Calculated properties

Within DFT-r2SCAN, a neutral Pd vacancy (site 2 of 5) in VCrPd14 [P4/mmm] (32-atom cell) is found to have a DOS within ~0.4 eV of EF of 1.192 states/eV per atom, a spin polarization P close to the Fermi level of 32.15 % and a highest spin magnetic moment among all atomic sites of 3.351 Bohr magnetons.
The neutral P_Ga defect (next to 4 As) in tetragonal InGa4P2As3 [I-4m2] (pure-element reservoirs, 50-atom supercell) was studied in DFT-PBEsol (remark: doubtful), where its E_f equals 2.30 eV.
Within DFT-r2SCAN, the neutral V_Te defect (site 1 of 2) in rhombohedral Y8Sb3PTe4 [R-3m] (pure-element reservoirs, 32-atom supercell) is found to have an E_f of 4.16 eV.
Within DFT-PBEsol, the neutral V_Ga defect (site 3 of 4) in triclinic Ga2Al2N3As [P1] (pure-element reservoirs, 32-atom supercell) is found to have an E_f of -0.03 eV.
The Cl_S defect (site 2 of 2) in triclinic Sc6Ge2PS3 [P-1] (sublattice concentration 1/9) was studied in DFT-r2SCAN, where its lattice parameter along the a axis equals 3.779 Å, its b lattice parameter equals 7.586 Å, its c equals 8.482 Å, its ⟨d⟩ from the doped site to its 6 NNs equals 2.798 Å and its atomic volume change ΔΩ/Ω0 equals 0.553 %.
The (10-10) surface of Mg3Sc3Pd2Au [P-62m] (12.4 Å film) was studied in DFT-r2SCAN, where its avg. NN distance rNN equals 2.710 Å, its extent of the slab's atomic coordinates along the surface normal equals 10.82 Å and its min. internuclear distance equals 2.634 Å.
Within r²SCAN+SOC, the triclinic Pd13Si2(100) surface [P-1] (slab thickness = 9.7 Å) is found to have a WF of 4.63 eV.
The neutral V_Co defect in cubic NpCo2 [Fd-3m] (supercell of 24 atoms, under neptunium-rich conditions) was studied in PET-OMat-S (machine-learned potential), where its E_f equals 1.21 eV.